DFT results

GaGeSb [No. 166] by DFT-LDA => electronic density of states near the Fermi level (within about 0.2 eV) 0.107 states/eV per atom, Hill shear modulus 33.54 GPa, Young's modulus (Voigt–Reuss–Hill average) 84.47 GPa, C11 102.8 GPa, C12 37.18 GPa, C13 29.87 GPa
TiMnPb [No. 194] by rev-vdW-DF2 (remark: doubtful) => electronic density of states near the Fermi level (within about 0.2 eV) 0.940 states/eV per atom, spin polarization near the Fermi level -13.89 %, largest on-site spin moment 3.178 μ_B
ZnPd₅Al₄ [No. 123] by r2SCAN meta-GGA => electronic density of states near the Fermi level (within about 0.2 eV) 0.311 states/eV per atom
Pt3PdSi2 [Cm] by GGA-PBEsol => electronic density of states near the Fermi level (within about 0.2 eV) 0.472 states/eV per atom, orientationally averaged unscreened plasma frequency 6.183 eV, mean ρ0 × λ over crystal directions 10.15 10⁻¹⁶ Ω m²